Simulation summary

Crystal  Symmetry  System  Method  Theoretical band gap E_g [eV]  experimental value
Mo2Cr3C2  C2/m, #12  -  AM05  0.00  -
RuCo2Ni2Si10  R3m  -3.6% biaxial strain in the (0001) plane  PBEsol  0.00  -
YLuN2  P-3m1, #164  -  HSE06  1.00  -
hcp Ru  P63/mmc  -0.75% uniaxial strain along [11-20]  HSE06  0.00  unstrained Ru (hexagonal, P63/mmc): band gap 0 eV (a metal, no gap)
Li2MnZrSe4  P2/m, #10  non-spin-polarized  SOGGA  0.00  -
RuPdNi2B2  Fmm2  -0.8% biaxial strain in the (010) plane  r2SCAN  0.00  -
InSnSb  R3m, #160  -  HSE06  0.00  -
ilmenite-type ZnTiO3  R-3  -  TM  3.26  band gap 3.06 eV